tetragonal NiCoV₂Si₂ (space group P4̄m2), (001)-plane biaxial strain: -0.5%; mBEEF (remark: doubtful); spin polarization around the Fermi energy: 87.98 %
cubic Zn₆Fe (space group Fm3̄m), spin-polarized, FM; PBEsol (remark: doubtful); spin polarization around the Fermi energy: 13.81 %